compound	case	theory	remark	result
an N dangling bond (backed by two Si) near the interface of Si3N4 on GaN(1-100)	3.4 Å into the amorphous Si3N4 from interface 2	TASK	one site in one model; the same calculation in HSE06 missed its lab check	(+1/0) charge transition level above the VBM of GaN 1.29 eV; (0/-1) charge transition level above the VBM of GaN 1.74 eV
interstitial H atom near the interface of SiO₂ with GaN(1-100)	distance to interface 1 = 0.1 Å, in a-SiO₂, CN(O) = 1 at q = +1, CN(Si) = 1 at q = -1	TASK	one site in one model; a metastable level in HSE06; the H stays a proton, with its electrons on the stack's own atoms; its depth differs with its charge; the same calculation in HSE06 missed its lab check	(+1/0) charge transition level above the VBM of GaN 2.99 eV
near-interfacial nitrogen vacancy in the Al₂O₃/GaN(0001) system	0.9 Å inside GaN from interface 2, Al₂O₃/GaN on the (000-1) N face	r2SCAN	one site in one model; includes a wider rearrangement of the stack; the defect moves or rebonds away from this site; an unsure charge correction; the same calculation in HSE06 missed its lab check	(+3/+1) charge transition level above the VBM of GaN 0.76 eV